Simulation summary

Formula & Case & Method & Remark & Result \\
\hline
SiO2(101) surface in the α-cristobalite phase with a silanol number of 4.9 OH/nm² (single silanols) & etch step (*NH)(*O)2SiF + HF(g) → (*NH)(*O)SiF2 + *OH (HF breaking the Si-O back bond; NH in place of one of the site's O neighbours), 1.63 nm² slab model & RPBE//r²SCAN+rVV10 & r2SCAN+rVV10 missed its lab check on barriers & energy barrier from the adsorbed reactants to the transition state 1.54 eV; E(TS) − E(separated reactants) 1.18 eV; reverse barrier 0.56 eV \\
otherwise H-covered Si(110) & reaction AlCl3(g) → AlCl2* + Cl* (dissociative adsorption) at two bonded surface atoms (bare Si and bare Si), 1.25 nm² cell & rev-vdW-DF2//r²SCAN+rVV10 & r2SCAN+rVV10 missed its lab check on barriers; a higher saddle may lie on the way; the saddle covers only a later part of the step & energy barrier measured from the start of the path 0.02 eV; apparent activation energy (TS relative to the separated reactants) -1.94 eV; reverse barrier 0.02 eV \\